Computed values

the aqueous cleavage of the Si-O bond of Si(NH2)(OH)2-OSiH3 (a cluster model of silicon oxynitride) by water (helped by H3PO4), 3 further explicit waters, etchant at 1 mol/L, associative path by LC-ωPBE-D3(BJ)/SMD//B3LYP-D4 (remark: this method missed its lab check; probably overstates the barrier, as another protonated group would leave first) -> Gibbs energy of activation at 25 °C taken as the largest increase from the reactants or any preceding minimum on or off the reaction path 60.4 kJ mol⁻¹, log10 of the Eyring rate constant per bond (s⁻¹) at 25 °C and 1 M etchant 2.2
reaction HCl* + O* → OH* + Cl* on Al/Sc-terminated Al3Sc(111) by optB88-vdW//rev-vdW-DF2 (remark: not checked against measurements) -> ΔEr (each adsorbed species calculated separately) -0.66 eV
alpha-quartz SiO2 in P3221, interstitial F by DFT-HSE06 (remark: a lower state may be missing; this method missed its lab check) -> lowest stable net charge -1 e
1,3-CHD* → cyclo[CH2CHCHCHCHCH]* + H* on the Rh(211) surface, chd: 1,3-cyclohexadiene by optB88-vdW//rev-vdW-DF2 (remark: not checked against measurements) -> ΔEr (each adsorbed species calculated separately) -0.24 eV
Cu_4 adsorbed on O-for-N substituted TiN(111) (the next N layer fully replaced by O), adsorbed without reacting with the surface by r2SCAN+rVV10 (remark: this method missed its lab check; an idealized termination) -> energy of the heaped or upright form less the flat-lying form -0.43 eV
amorphous indium gallium zinc oxide with an atomic ratio of In:Ga:Zn = 5:1:3, O atom (bonded to 3 In and 1 Zn; to 2 In and 2 Zn without the defect; 3.86 Å from the defect) at interstitial H (charge -1; as a hydroxyl; nearest metals Zn at 2.7 Å, In at 2.8 Å, In at 2.8 Å, In at 2.8 Å and Zn at 2.9 Å) by HSE06 on r2SCAN geometries (remark: such values missed their lab check; a learned potential made the glass; it may ionize in a larger cell; metals trap two of the electrons, and in HSE06 such forms are almost never as stable as charge +1; includes a lasting rearrangement of the glass) -> NQCC C_Q for ¹⁷O 2.75 MHz
(0001)-oriented α-Al2O3 with its surface hydroxylated to 15.3 bridging OH per nm², Br atom (bonded to Al; accepting an H bond from O; one of 3 alike) of intact adsorbed AlBr3, surface coverage 0.73 nm⁻² by HSE06 ΔSCF on r2SCAN+rVV10 geometries (remark: not checked against measurements) -> Br 3d5/2 core-level shift with respect to Al-bound Br in gaseous AlBr3 -4.25 eV
an isolated pair of neutral He and Mo atoms, lowest electronic state found, relative to the separate atoms by scalar-relativistic PBE0 (remark: not checked against measurements) -> V(r = 0.7 Å) 73.45 eV, V(r = 0.8 Å) 46.40 eV, V(r = 0.9 Å) 30.15 eV, V(r = 1 Å) 19.69 eV, V(r = 1.1 Å) 12.95 eV, V(r = 1.2 Å) 8.631 eV
CH3F* → CH3* + F* on the Si-terminated TaSi2(10-12) surface by r2SCAN+rVV10//rev-vdW-DF2 (remark: not checked against measurements) -> ΔEr (each adsorbed species calculated separately) -2.31 eV
diamond (carbon), substitutional barium impurity, electrically neutral by HSE06 (partly with r2SCAN force constants) + T-matrix and Boltzmann transport (remark: the same calculation in r2SCAN missed its lab check; from a small supercell, whose images affect the defect strongly) -> phonon thermal conductivity at 300 K and a defect density of 1 × 10¹⁷ cm⁻³ 2570 W/m·K, κL at 300 K with 1 × 10¹⁸ defects/cm³ 2300 W/m·K, phononic thermal conductivity at 300 K with 1 × 10¹⁹ defects per cubic centimetre 1380 W/m·K, lattice contribution to the thermal conductivity at 300 K with 1 × 10²⁰ defects per cm³ 400 W/m·K
antipolar orthorhombic (Pbca) Hf0.5Zr0.5O2 with Sc on 6.25% of the cation sites and Ta on 6.25% of the cation sites, stress-free, one quasi-random Hf14Zr14Sc2Ta2O64 cell by DFT (LDA) (remark: not checked against measurements) -> smallest pseudocubic lattice constant 4.953 Å, bpc (apc ≤ bpc ≤ cpc) 5.005 Å, longest pseudocubic axis 5.181 Å
Hf0.5Zr0.5O2, polar orthorhombic phase (Pca21), single-domain (001) epitaxial film at -2% in-plane biaxial strain, single Hf16Zr16O64 SQS, 1 ∥ long axis, 3 ∥ polarization defined relative to the fluorite phase by DFT-PBEsol (remark: not checked against measurements) -> elastic stiffness C11 449 GPa, elastic stiffness C22 396 GPa, elastic stiffness C33 409 GPa, elastic stiffness C23 149 GPa, elastic stiffness C13 143 GPa, elastic stiffness C12 199 GPa
second saddle point on the path by which F⁻ cleaves the Y–O bond of the Y2O3 model compound Y(OH)2(H2O)-OY(OH)2(H2O) in water, 3 further explicit waters, etchant at 1 mol/L, a path on which the metal first binds the new group; at this point: Y-O breaks by B3LYP-D4/C-PCM -> r(Y–O_leaving) 3.160 Å, imag. freq. (abs. value) 72 cm-1
amorphous In-Ga-O with In:Ga = 3:1, O atom (bonded to 3 In; 3.06 Å from the defect) at an O vacancy (charge 0; the missing O was bonded to 1 In and 2 Ga; nearest metals Ga at 1.6 Å, Ga at 1.9 Å, In at 2.0 Å, Ga at 3.2 Å and In at 3.2 Å) by DFT-r2SCAN (remark: such values missed their lab check; a learned potential made the glass) -> NQCC C_Q for ¹⁷O 5.42 MHz, electric-field-gradient (EFG) asymmetry η 0.20
SiH2Cl adsorbed on Ni-terminated δ-Ni2Si(100) (axes b < a < c) by optB88-vdW//rev-vdW-DF2 (remark: the same calculation in rev-vdW-DF2 missed its lab check) -> E_f [SiH4(g)/HCl(g)/H2(g) reference] -2.51 eV
B3 aluminum arsenide, aluminum-site vacancy, energetically preferred configuration in each charge state by DFT-HSE06 (remark: the same atoms are lower as another defect; the spin is unsure; a charge isn't stable at this strain; not checked against measurements) -> Ev-referenced +1/0 charge-state transition energy at -2% biaxial strain in the (001) plane, most favourable orientation -0.021 eV
gas-phase dissociative electron attachment e⁻ + SnH3(OiPr) → SnH2(OiPr) + H⁻ by r2SCAN-D4//ωB97X-D3(BJ) (remark: not checked against measurements) -> minimum energy thermochemically required for the reaction at 0 K 2.29 eV
diffusion of the Co vacancy along the coincidence interface of B20 CoSi(001) with two sheets of graphene, 4:15 coincidence cell, 15° rotation, graphene strained 0.8% and -3% by r2SCAN+rVV10 (remark: the same calculation in r2SCAN missed its lab check; an idealized interface; the host has moments that may be an artifact; not relaxed in its magnetic state; the interface was relaxed in a higher electronic state) -> barrier height for diffusive migration along [100] 2.37 eV, barrier height for diffusive migration along [010] 2.37 eV
hafnium orthosilicate in #141, silicon-on-hafnium antisite defect, charge +1, spin 1/2, about C1 symmetry, nucleus: O with 1 Si at 1.57 Å and 1 Hf at 2.05 Å, 2.57 Å from the atom with the most spin by DFT-HSE06 (remark: a lower, rearranged state exists) -> isotropic part of the ¹⁷O hyperfine tensor -13.3 MHz, ¹⁷O axial hyperfine parameter b with A∥ = a + 2b -16.3 MHz, ¹⁷O NQCC -3.18 MHz, EFG asymmetry (Vxx − Vyy)/Vzz 0.82, spin-up minus spin-down electron count in the atom's Voronoi cell 0.094 electrons, s-orbital spin population in the atom's PAW sphere 0.002 electrons
cubic dysprosium(III) oxide, tungsten on the dysprosium site, at the 8a Wyckoff position with 6 O nearest neighbours, average distance 2.28 Å by DFT-HSE06 (remark: spin-orbit coupling matters here, and is left out; less sure for a partly filled d or f shell; the host's gap may be too narrow) -> (3+/2+) triple donor level above the valence band 2.71 eV, (3+/2+) triple donor level below the conduction band 2.76 eV, (2+/+) double donor level above the valence band 3.53 eV, (2+/+) double donor level below the conduction band 1.94 eV, (+/0) donor level above the valence band 4.13 eV, (+/0) donor level below the conduction band 1.34 eV
bare Pt(111), reaction Mo(NMe2)4 → C8H23MoN4* + H* (by C-H scission; Mo(NMe2)4 = tetrakis(dimethylamido)molybdenum), 1.07 nm² cell by rev-vdW-DF2//r2SCAN+rVV10 (remark: not checked against measurements; its electronic state is in doubt) -> reaction energy to the adsorbed products, relative to the separated reactants -3.41 eV
amorphous In-Ga-Zn oxide (In:Ga:Zn = 4:1:1), Zn atom (bonded to 5 O at 1.93 to 2.31 Å), defect-free, quenched sample 1 by DFT-r2SCAN (remark: such values missed their lab check; a learned potential made the glass) -> C_Q(⁶⁷Zn) -20.3 MHz, electric-field-gradient (EFG) asymmetry η 0.32
gas-phase reaction MoOBr3 → MoBr3 + O by a collision-limit estimate on ωB97M(2)//PBE0-D3(BJ) with Lindemann falloff (remark: not checked against measurements) -> log10 of an upper bound on the rate constant in s⁻¹ at 300 °C, in 100 Pa of N2 -39.6
hydroxylated monoclinic ZrO2(-111) with 4.5 bridging OH nm⁻², tetrakis(dimethylamido)hafnium adsorbed on a full inhibitor layer of trimethoxy(propyl)silane (bound by Si(nPr)(OMe)3 + H* → SiC5H13O2* + CH4O; 2.3 per nm²), A = 1.33 nm², P = 10 Pa by transition-state theory on HSE06-D3(BJ)//r2SCAN+rVV10 (remark: not checked against measurements; with estimated vibrations) -> log10 of the equilibrium fractional coverage by the intact molecule at 250 °C, ignoring reactions -8.8
surface reaction Co(CH3C(O)CHC(CH2)O)(ads) → Co(ads) + CH3C(O)CHC(CH2)O(ads) on CoAl(110), Al/Co-terminated by RPBE//rev-vdW-DF2 (remark: the saddle has no imaginary mode on a rigid slab; the program warned about an electronic state) -> activation energy from the adsorbed reactant 0.95 eV
Σ5 (310)[001] symmetric tilt coincidence-site-lattice boundary in CsCl-type IrAl with W occupying the Al site, 1 solute atom per 0.85 nm² by RPBE (remark: not checked against measurements) -> Rice-Wang ΔW_sep per solute, no solute migration to a better surface site after cleavage (< 0 embrittling) 1.04 eV
amorphous MoO3 with 4.1 OH per nm² (a model of molybdenum's native oxide), reaction pyridine → C5H5N(H)* (in which the surface's O-H bond parts, with what it took from the surface in brackets), 1.46 nm² cell, gas at 10 Pa by transition-state theory on ωB97M-V//r2SCAN+rVV10 (remark: r2SCAN+rVV10 missed its lab check on sticking probabilities; no saddle was found; one patch of a glass that a learned potential made) -> log10(forward TOF / s⁻¹) at 250 °C, without the back reaction 4.4
[Ag(NH3)(H2O)]+ (solvent: water), linear, spin multiplicity 1 by ωB97M-V/SMD//B3LYP-D4 with 12 explicit outer waters -> total IAO charge of the explicit outer hydration shell 0.18 e
amorphous indium gallium zinc oxide with an atomic ratio of In:Ga:Zn = 2:1:1, O atom (bonded to 1 In and 3 Zn at 1.98 to 2.12 Å), quenched structure 6, no defects by r2SCAN with semicore states (remark: such values missed their lab check; a learned potential made the glass) -> NQCC C_Q for ¹⁷O -1.84 MHz
the reaction TaI5* + Al* → TaI4* + AlI* on Al-terminated Al3Ta(110) by harmonic transition-state theory on optB88-vdW//rev-vdW-DF2 (remark: the same calculation in rev-vdW-DF2 missed its lab check on barriers; close to its periodic image, so may depend on the cell's size) -> log10(kf/s⁻¹) at 200 °C, per site at unit coverages 11.9, log10(kf/s⁻¹) at 300 °C, per site at unit coverages 11.9, log10(kf/s⁻¹) at 400 °C, per site at unit coverages 12.0
fluorinated monoclinic HfO2(-111), with 18.3 F per nm², ligand transfer F* + GeCl4 → Cl* + GeFCl3, which hands Cl to a top Hf atom (originally bonded to 5 F and 3 O), 1.31 nm² cell by r2SCAN+rVV10 (remark: the starting site has a lower form; the surface is metastable, as it has a lower form) -> Cl-Hf separation at the saddle point (bond formed in the reaction) 2.63 Å, Ge-F separation at the saddle point (bond formed in the reaction) 1.86 Å, interatomic Ge-Cl distance in the activated complex (bond cleaved by the reaction) 2.65 Å, interatomic F-Hf distance in the activated complex (bond cleaved by the reaction) 2.17 Å, lower bound on ν‡, the imaginary frequency at the saddle point 51 cm-1
gas-phase ion-pair formation e⁻ + ZnMe(OSiH3) → ZnMe⁺ + SiH3O⁻ + e⁻ by B2GP-PLYP-D3(BJ)//ωB97X-D3(BJ) (remark: not checked against measurements) -> minimum energy thermochemically required for the reaction at 0 K 8.78 eV